DFT results

Boltzmann equation in PET-MAD, on a structure that the potential relaxed and DFT didn't run on HfAl4C4 (P-3m1), temperature: 300 finished: average fractional linewidth Γ/ω at T = 300 K from the phonon BTE with an ML potential = 0.79 %, relative coherence contribution to the lattice thermal conductivity at 300 K (BTE, machine-learned potential) = 0.76 %, 4ph share of the total scattering rate of heat-carrying phonons at 300 K (phonon BTE with an ML potential) = 2.8 %, phonon MFP at 50% of cumulative κL at 300 K from the Boltzmann transport equation with an MLIP = 42.4 nm